At the rev-vdW-DF2 level, F_Nb in Nb(110) (site depth 2.2 Å) (structural relaxation displaces fluorine from the site) (remark: this method missed its lab check on pure metals) shows an E<sub>sub</sub> (F from HF(g) − ½H<sub>2</sub>(g), Nb to Nb(s)) of 2.02 eV and a solute segregation energy (zero at the corresponding site 4.6 Å deep, negative where this site is more stable) of 0.22 eV.
According to r2SCAN meta-GGA, interstitial C at the asymmetric 48.9° grain boundary (1 -4 0)/(-10 -2 7) (Σ51) in bcc Mo (site ranked 10 of 123 from the most stable by a learned potential, 0.81 solute atoms per nm²) (remark: not checked against measurements; the solute changed the boundary's structure) has a segregation energy relative to the most stable bulk Mo site (negative = bound) of -2.00 eV.